Simulation summary

At the G0W0@HSE06 level, Cs2SnI6 double perovskite (using the r2SCAN-rVV10 relaxed structure) shows a calculated bandgap energy of 1.77 eV.